Simulation summary

[B3LYP-D4/C-PCM] third intermediate in the aqueous cleavage of the Si-N bond of Si(NH2)3-N(SiH3)2 (a cluster model of silicon nitride) by acid hydrolysis with H3O⁺, 3 further explicit waters, etchant at 1 mol/L, associative path; at this point: adduct: Si–N(leaving group) distance = 1.816 angstrom
[B3LYP-D4/C-PCM] 2nd TS for Si-N cleavage with OH⁻(aq) as the etching species and the Si(NH₂)₃-NHSi(CH₃)₃ cluster standing in for SiCN, 3 further explicit waters, etchant at 1 mol/L, associative path; at this point: H transfer: Si–N(leaving group) distance = 1.968 angstrom, imaginary frequency magnitude = 1108 cm^-1
[B3LYP-D4/C-PCM] second transition state in the aqueous cleavage of the Si-N bond of Si(NH2)(OH)2-NH2 (a cluster model of silicon nitride) by acid hydrolysis with H3O⁺, 3 further explicit waters, etchant at 1 mol/L, associative path; at this point: H transfer: Si–N(leaving group) distance = 1.970 angstrom, imaginary frequency magnitude = 518 cm^-1
[B3LYP-D4/C-PCM] third intermediate in the aqueous cleavage of the Si-N bond of Si(NHSiH3)(OSiH3)(OH)-NHSiH3 (a cluster model of silicon oxynitride) by HF2⁻, 3 further explicit waters, etchant at 1 mol/L, associative path; at this point: adduct: Si–N(leaving group) distance = 2.017 angstrom, Si–F distance to the incoming group = 1.722 angstrom, angle subtended at the central atom by the added group and the leaving group = 177 deg
[B3LYP-D4/C-PCM] third intermediate in the aqueous cleavage of the Si-N bond of SiF3-N(SiH3)2 (a cluster model of silicon nitride) by F⁻, 3 further explicit waters, etchant at 1 mol/L, associative path; at this point: adduct: Si–N(leaving group) distance = 2.051 angstrom, Si–O distance to the incoming group = 1.738 angstrom, angle subtended at the central atom by the added group and the leaving group = 90 deg
[B3LYP-D4/C-PCM] fifth intermediate in the aqueous cleavage of the Si-N bond of Si(NH2)F2-NH2 (a cluster model of silicon nitride) by F⁻, 3 further explicit waters, etchant at 1 mol/L, associative path; at this point: adduct: Si–N(leaving group) distance = 1.926 angstrom, Si–O distance to the incoming group = 1.742 angstrom, angle subtended at the central atom by the added group and the leaving group = 87 deg
[B3LYP-D4/C-PCM] first TS in the aqueous-phase, H₂SO₄-promoted hydrolysis of the Si-N bond of silicon nitride modeled as the cluster Si(OH)₃-NHSiH₃, 3 further explicit waters, etchant at 1 mol/L, its parts already together, associative path; at this point: Si-O forms: Si–N(leaving group) distance = 1.873 angstrom, imaginary frequency magnitude = 134 cm^-1, Si···O distance for the bond being formed = 2.328 angstrom, angle between the forming bond and the leaving-group bond = 178 deg
[B3LYP-D4/C-PCM] second transition state in the aqueous cleavage of the Si-N bond of Si(NHSiH3)2(OH)-NHSiH3 (a cluster model of silicon nitride) by two HF, 3 further explicit waters, etchant at 1 mol/L, its parts already together, associative path; at this point: Si-N breaks: Si–N(leaving group) distance = 2.655 angstrom, imaginary frequency magnitude = 62 cm^-1
[B3LYP-D4/C-PCM] third transition state in the aqueous cleavage of the Si-N bond of Si(NH2)3-NHSiH3 (a cluster model of silicon nitride) by acetic acid, 3 further explicit waters, etchant at 1 mol/L, associative path; at this point: Si-O forms: Si–N(leaving group) distance = 1.763 angstrom, imaginary frequency magnitude = 77 cm^-1, Si···O distance for the bond being formed = 2.567 angstrom, angle between the forming bond and the leaving-group bond = 77 deg
[ωB97X-D3(BJ)] transition structure for the gas-phase addition of C₆H₅NH₂ to the OSiH₂OSiH₂OSiH₂ ring to form C₆H₅NHSiH₂OSiH₂OSiH₂OH, singlet path; second reactant: a molecular model of a siloxane ring of three Si; surface modeled: silica: incipient Si–N bond distance = 1.87 angstrom, Mayer bond order of the forming Si-N bond = 0.79
[B3LYP-D4/C-PCM] the first transition state in the aqueous cleavage of the Si-N bond of Si(NH2)2-NH in the ring Si(NH2)2NH(SiH2NH)2 (a cluster model of silicon nitride) by HF, 3 further explicit waters, etchant at 1 mol/L, associative path; at this point: Si-F forms: Si–N(leaving group) distance = 1.710 angstrom, imaginary frequency magnitude = 139 cm^-1, Si···F distance for the bond being formed = 2.401 angstrom, angle between the forming bond and the leaving-group bond = 79 deg
[B3LYP-D4/C-PCM] first transition state in the aqueous cleavage of the Si-N bond of Si(NH2)3-NHSiH3 (a cluster model of silicon nitride) by water (helped by ethylenediamine), 3 further explicit waters, etchant at 1 mol/L, associative path; at this point: Si-O forms: Si–N(leaving group) distance = 1.738 angstrom, imaginary frequency magnitude = 91 cm^-1, Si···O distance for the bond being formed = 2.307 angstrom, angle between the forming bond and the leaving-group bond = 81 deg
[B3LYP-D4/C-PCM] transition state of the first step of aqueous silicon–nitrogen bond cleavage by HF in the silicon nitride model compound Si(NHSiH₃)(NH₂)₂–NHSiH₃, 3 further explicit waters, etchant at 1 mol/L, associative path; at this point: Si-F forms: Si–N(leaving group) distance = 1.711 angstrom, imaginary frequency magnitude = 101 cm^-1, Si···F distance for the bond being formed = 2.309 angstrom, angle between the forming bond and the leaving-group bond = 80 deg
[B3LYP-D4/C-PCM] fourth transition state in the aqueous cleavage of the Si-N bond of Si(NH2)2F-NHSiH3 (a cluster model of silicon nitride) by HF with H3O⁺, 3 further explicit waters, etchant at 1 mol/L, its parts already together, associative path; at this point: 2 H transfers: Si–N(leaving group) distance = 1.841 angstrom, imaginary frequency magnitude = 522 cm^-1
[B3LYP-D4/C-PCM] the second transition state in the aqueous cleavage of the Si-N bond of Si(NHSiH3)2(OH)-NHSiH3 (a cluster model of silicon nitride) by water (helped by NH3), 3 further explicit waters, etchant at 1 mol/L, associative path; at this point: H transfer: Si–N(leaving group) distance = 1.746 angstrom, imaginary frequency magnitude = 710 cm^-1
[ωB97X-D3(BJ)] transition structure for the gas-phase addition of NH₃ to the NHSiH₂NHSiH₂ ring to form NH₂SiH₂NHSiH₂NH₂, singlet path; second reactant: a molecular model of a silazane ring of two Si; surface modeled: silicon nitride: incipient Si–N bond distance = 1.88 angstrom, Mayer bond order of the forming Si-N bond = 0.76
[B3LYP-D4/C-PCM] the first transition state in the aqueous cleavage of the Si-N bond of Si(NHSiH3)3-NH2 (a cluster model of silicon nitride) by water (helped by H3PO4), 3 further explicit waters, etchant at 1 mol/L, associative path; at this point: Si-O forms: Si–N(leaving group) distance = 1.884 angstrom, imaginary frequency magnitude = 41 cm^-1, Si···O distance for the bond being formed = 2.756 angstrom, angle between the forming bond and the leaving-group bond = 178 deg
[B3LYP-D4/C-PCM] fourth intermediate in the aqueous cleavage of the Si-N bond of Si(NH2)3-NHSi(OH)3 (a cluster model of silicon nitride) by HF with H3O⁺, 3 further explicit waters, etchant at 1 mol/L, its parts already together, associative path; at this point: adduct: Si–N(leaving group) distance = 1.788 angstrom
[B3LYP-D4/C-PCM] first activated complex in the rupture of the Si–N bond of Si(NH₂)(OH)₂–N(SiH₃)₂ (a cluster mimicking silicon nitride) by HF₂⁻ in aqueous medium, 3 further explicit waters, etchant at 1 mol/L, associative path; at this point: Si-F forms: Si–N(leaving group) distance = 1.714 angstrom, imaginary frequency magnitude = 167 cm^-1, Si···F distance for the bond being formed = 2.381 angstrom, angle between the forming bond and the leaving-group bond = 89 deg
[B3LYP-D4/C-PCM] transition state 3 for aqueous-phase rupture of the Si–N bond by H₃PO₄ in a Si(NH₂)₂F-NHSiH₃ cluster representing silicon nitride, 3 further explicit waters, etchant at 1 mol/L, associative path; at this point: Si-O forms: Si–N(leaving group) distance = 1.721 angstrom, imaginary frequency magnitude = 64 cm^-1, Si···O distance for the bond being formed = 2.554 angstrom, angle between the forming bond and the leaving-group bond = 178 deg
[B3LYP-D4/C-PCM] ninth transition state in the aqueous cleavage of the Si-N bond of Si(NH2)2(OH)-N(SiH3)2 (a cluster model of silicon nitride) by water (helped by H3PO4), 3 further explicit waters, etchant at 1 mol/L, associative path; at this point: Si-N breaks: Si–N(leaving group) distance = 2.877 angstrom, imaginary frequency magnitude = 38 cm^-1
[B3LYP-D4/C-PCM] transition state 2 for aqueous-phase rupture of the Si–N bond by H₂O with H₂SO₄ assistance in a Si(NHSiH₃)₂F-NHSiH₃ cluster representing silicon nitride, 3 further explicit waters, etchant at 1 mol/L, its parts already together, associative path; at this point: H transfer: Si–N(leaving group) distance = 1.854 angstrom, imaginary frequency magnitude = 930 cm^-1
[B3LYP-D4/C-PCM] transition state of the first step of aqueous silicon–nitrogen bond cleavage by HF in the silicon nitride model compound SiF₃–N(SiH₃)₂, 3 further explicit waters, etchant at 1 mol/L, associative path; at this point: Si-F forms and 2 H transfers: Si–N(leaving group) distance = 1.685 angstrom, imaginary frequency magnitude = 180 cm^-1, Si···F distance for the bond being formed = 2.387 angstrom, angle between the forming bond and the leaving-group bond = 82 deg
[B3LYP-D4/C-PCM] the second intermediate in the aqueous cleavage of the Si-N bond of Si(NH2)3-N(SiH3)2 (a cluster model of silicon nitride) by HF with HCl, 3 further explicit waters, etchant at 1 mol/L, its parts already together, associative path; at this point: adduct: Si–N(leaving group) distance = 1.756 angstrom, Si–O distance to the incoming group = 1.647 angstrom, angle subtended at the central atom by the added group and the leaving group = 114 deg
[B3LYP-D4/C-PCM] the second intermediate in the aqueous cleavage of the Si-N bond of Si(NHSiH3)2F-NHSiH3 (a cluster model of silicon nitride) by water (helped by ethylenediamine), 3 further explicit waters, etchant at 1 mol/L, associative path; at this point: adduct: Si–N(leaving group) distance = 1.750 angstrom, Si–O distance to the incoming group = 1.776 angstrom, angle subtended at the central atom by the added group and the leaving group = 94 deg
[B3LYP-D4/C-PCM] the second transition state in the aqueous cleavage of the Si-N bond of Si(NH2)2(OH)-NHSiH3 (a cluster model of silicon nitride) by HF with H3O⁺, 3 further explicit waters, etchant at 1 mol/L, its parts already together, associative path; at this point: 2 H transfers: Si–N(leaving group) distance = 1.724 angstrom, imaginary frequency magnitude = 408 cm^-1
[B3LYP-D4/C-PCM] second transition state in the aqueous cleavage of the Si-N bond of Si(OH)3-NH2 (a cluster model of silicon nitride) by HF2⁻ with NH4⁺, 3 further explicit waters, etchant at 1 mol/L, its parts already together, associative path; at this point: Si-N breaks: Si–N(leaving group) distance = 2.728 angstrom, imaginary frequency magnitude = 96 cm^-1
[B3LYP-D4/C-PCM] the first intermediate in the aqueous cleavage of the Si-N bond of Si(NH2)(OH)2-NH2 (a cluster model of silicon nitride) by water, 3 further explicit waters, in pure water, associative path; at this point: adduct: Si–N(leaving group) distance = 1.984 angstrom
[B3LYP-D4/C-PCM] third intermediate in the aqueous cleavage of the Si-N bond of SiF3-NHSiH3 (a cluster model of silicon nitride) by water (helped by ethylenediamine), 3 further explicit waters, etchant at 1 mol/L, associative path; at this point: adduct: Si–N(leaving group) distance = 1.957 angstrom, Si–O distance to the incoming group = 1.626 angstrom, angle subtended at the central atom by the added group and the leaving group = 89 deg
[B3LYP-D4/C-PCM] seventh transition state in the aqueous cleavage of the Si-N bond of Si(NH2)2F-NHSiH3 (a cluster model of silicon nitride) by H2SO4, 3 further explicit waters, etchant at 1 mol/L, its parts already together, associative path; at this point: Si-N breaks: Si–N(leaving group) distance = 3.210 angstrom, imaginary frequency magnitude = 72 cm^-1
[B3LYP-D4/C-PCM] the first transition state in the aqueous cleavage of the Si-N bond of Si(NHSiH3)2(NH2)-NH2 (a cluster model of silicon nitride) by HF with H3O⁺, 3 further explicit waters, etchant at 1 mol/L, its parts already together, associative path; at this point: Si-F forms and 2 H transfers: Si–N(leaving group) distance = 1.897 angstrom, imaginary frequency magnitude = 164 cm^-1, Si···F distance for the bond being formed = 2.361 angstrom, angle between the forming bond and the leaving-group bond = 172 deg
[B3LYP-D4/C-PCM] first intermediate in the aqueous cleavage of the Si-N bond of Si(NHSiH3)(OSiH3)(OH)-NHSiH3 (a cluster model of silicon oxynitride) by HF with H3O⁺, 3 further explicit waters, etchant at 1 mol/L, its parts already together, associative path; at this point: adduct: Si–N(leaving group) distance = 2.005 angstrom, Si–F distance to the incoming group = 1.710 angstrom, angle subtended at the central atom by the added group and the leaving group = 179 deg